Crystal & Case & Method & Remark & Log10 of the net rate per site in s⁻¹, ignoring competing reactions (150 °C) & Log10 of the net rate per site in s⁻¹, ignoring competing reactions (250 °C) & Log10 of the net rate per site in s⁻¹, ignoring competing reactions (350 °C) \\
\hline
amorphous SiO$_2$ film surface with an areal OH density of 4.1/nm² & reaction [C7H5O2]* + Ru(EtCp)2 → EtCp* + [C7H5O2]Ru(EtCp) (Ru(EtCp)2 = bis(ethylcyclopentadienyl)ruthenium) at a full inhibitor layer of benzoic acid (bound by PhCOOH + OH* → C7H5O2* + H2O; 3.4 per nm²), 1.45 nm² surface unit cell, gas-phase pressure of 10 Pa & transition-state theory on r²SCAN+rVV10 & not checked against measurements; from a constrained structure, not a true saddle; one patch of a glass that a learned potential made; the final products' energy is unknown; the slab has a lower form; with estimated vibrations & -59.4 & -48.7 & -41.4 \\
clean copper (111) surface & reaction [C6H6N]* + Ta(NtBu)(NMe2)3 → NMe2* + [C6H6N]Ta(NtBu)(NMe2)2 (Ta(NtBu)(NMe2)3 = (tert-butylimido)tris(dimethylamido)tantalum) at a full inhibitor layer of aniline (bound by aniline → C6H6N* + ½ H2; 5.4 per nm²), less one molecule per cell,, 1.48 nm² surface unit cell, gas-phase pressure of 10 Pa & transition-state theory on r²SCAN+rVV10 & not checked against measurements; a surface atom is drawn up, over an unknown barrier; no saddle was found; the products lie above the transition state; with estimated vibrations & -23.9 & -18.9 & -15.5 \\